Computed values

Q: What does HSE06 on r2SCAN geometries give for an O atom (bonded to 1 In, 1 Ga and 1 Zn; to 1 In, 2 Ga and 1 Zn without the defect; 2.38 Å from the defect) at an O vacancy (charge +2; the missing O was bonded to 1 In, 1 Ga and 2 Zn; nearest metals Zn at 1.6 Å, In at 2.3 Å, Zn at 2.3 Å, Ga at 2.7 Å and In at 3.4 Å) in non-crystalline InGaZnO₄ formed by cooling at 270 kelvin per picosecond (remark: such values missed their lab check; a learned potential made the glass)?
A: The quadrupole coupling C_Q of ¹⁷O is 5.14 MHz.